GeSi3 in P-4m2 | MACE-MPA-0 (machine-learned potential) | V/N: 21.1 A^3/atom
NaAuO₂ (sodium aurate) in C2/m, no. 12 | PET-OMat-S (machine-learned potential) | V/N: 14.1 A^3/atom
CuAu-ordered Ga₂PAs in P4̄m2, no. 115, -0.8% biaxial strain in the (001) plane | GFN1-xTB (tight binding) | V/N: 23.0 A^3/atom
HfSi₃C₄ in P3m1, no. 156, at 5 GPa | PET-OMAD-S (machine-learned potential) | V/N: 11.3 A^3/atom